formula	system	theory	remark	result
a-Al2O3 with a surface OH coverage of 7.2 per nm²	butanal adsorbed, supercell area of 1.11 nm²	r2SCAN+rVV10	includes a surface proton's move; one patch of a glass that a learned potential made; the slab has a lower form	adsorption-induced dipole moment per cell, positive if its positive end points away from the surface 0.53 e Å; zero-point energy correction to the adsorption energy 0.08 eV; harmonic-limit adsorption entropy at 250 °C, 1 bar -187 J/(mol K)
bare Cu(111)	AlCl3 adsorbed, 0.88 nm² cell	r2SCAN+rVV10	-	adsorption-induced dipole moment per cell, positive if its positive end points away from the surface -0.25 e Å; adsorption-induced work function change 0.53 eV; zero-point energy correction to the adsorption energy 0.00 eV; harmonic-limit adsorption entropy at 250 °C, 1 bar -150 J/(mol K)
SiOCH, modeled as methylated amorphous SiO2 with 2.8 Si-CH3 and 1.4 OH per nm²	(cyclopentadienyl)trimethoxohafnium adsorbed, supercell area of 1.45 nm²	r2SCAN+rVV10	one patch of a glass that a learned potential made; the slab may have a lower form	adsorption-induced dipole moment per cell, positive if its positive end points away from the surface 0.39 e Å; zero-point energy correction to the adsorption energy 0.12 eV; harmonic-limit adsorption entropy at 250 °C, 1 bar -264 J/(mol K)
Si(100)-(2×1) with two Cl per dimer, one on each dimer atom	Si2H6 adsorbed, supercell area of 1.18 nm²	r2SCAN+rVV10	a lower, reacted state exists	adsorption-induced dipole moment per cell, positive if its positive end points away from the surface -0.03 e Å; zero-point energy correction to the adsorption energy 0.02 eV; harmonic-limit adsorption entropy at 250 °C, 1 bar -124 J/(mol K)